Simulation summary

When Dy1 In1 Pd2 [Fm-3m] is calculated with r²SCAN, the Dy 5d PDOS per atom integrated over occupied states is 2.0, the dysprosium 5d band centre (filled states only, Fermi level at zero) is -2.83 eV, the Pd 4d PDOS per atom integrated over occupied states is 9.3, the palladium 4d band centre (filled states only, Fermi level at zero) is -3.20 eV, the In 5s PDOS per atom integrated over occupied states is 1.1 and the indium 5s band centre (filled states only, Fermi level at zero) is -6.01 eV.

When Cd4 Li8 Sr1 [I4/mmm] is calculated with r²SCAN, the Cd 4d PDOS per atom integrated over occupied states is 10 and the cadmium 4d band centre (filled states only, Fermi level at zero) is -8.99 eV.

When Ga3 Mg3 Pt1 Si2 [P-62m] is calculated with r²SCAN, the Pt 5d PDOS per atom integrated over occupied states is 9.0, the platinum 5d band centre (filled states only, Fermi level at zero) is -4.02 eV, the Ga 4s PDOS per atom integrated over occupied states is 1.2, the gallium 4s band centre (filled states only, Fermi level at zero) is -6.95 eV, the Ga 4p PDOS per atom integrated over occupied states is 2.5 and the gallium 4p band centre (filled states only, Fermi level at zero) is -4.15 eV.

When Hg1 K2 Se2 [C2/m] is calculated with r2SCAN+rVV10, the K 3p PDOS per atom integrated over occupied states is 6.0, the VBM-referenced center of mass of the occupied K 3p partial DOS is -13.22 eV, the Hg 5d PDOS per atom integrated over occupied states is 9.9, the VBM-referenced center of mass of the occupied Hg 5d partial DOS is -6.71 eV, the Se 4p PDOS per atom integrated over occupied states is 5.1 and the VBM-referenced center of mass of the occupied Se 4p partial DOS is -1.14 eV.